Crystal; System; Functional; Remark; Result
clean monoclinic ZrO2(-111) surface; "B atom (in B2H6; bonded to 4 H, and to Zr of the surface) of reacted B2H6 (rearranged), coverage 0.75 per nm²"; r2SCAN ΔSCF on r2SCAN+rVV10 geometries; "its lab check passed, but had no case like this; other products may be lower"; B 1s BE (vs. E_vac of the adsorbate-free surface, one-point calibration to experiment) 193.39 eV
p(2×2) asymmetric-dimer reconstruction of clean Ge(100); "B atom (in BCl2; bonded to 2 Cl, and to Ge of the surface) of reacted BCl3 (split into BCl2 (on Ge) and Cl (on Ge)), coverage 0.78 per nm²"; PBEsol ΔSCF on r2SCAN+rVV10 geometries; "its lab check passed, but had no case like this; other products may be lower; less sure, as electrons probably drifted into a level that the hole pulls down"; B 1s BE (vs. E_vac of the adsorbate-free surface, one-point calibration to experiment) 196.04 eV
Ir(111) surface with a 1/4 ML (2×2) oxygen overlayer in fcc hollow sites; "B atom (in B2H4; bonded to 2 H and B, and to O and Ir of the surface) of reacted B2H6 (split into B2H4 (on Ir and O) and 2 × H (on Ir)), coverage 0.98 per nm²"; r2SCAN ΔSCF on r2SCAN+rVV10 geometries; "its lab check passed, but had no case like this; other products may be lower"; binding energy of the B 1s photoemission line (zero at the Fermi level, calibrated using one measured line) 189.86 eV
bare Cu(111); B atom (bonded to 3 Br, and to 3 Cu of the surface) of intact adsorbed BBr3, coverage 1.14 per nm²; r2SCAN ΔSCF on r2SCAN+rVV10 geometries; "its lab check passed, but had no case like this; at best metastable, as a reacted form is lower"; binding energy of the B 1s photoemission line (zero at the Fermi level, calibrated using one measured line) 191.28 eV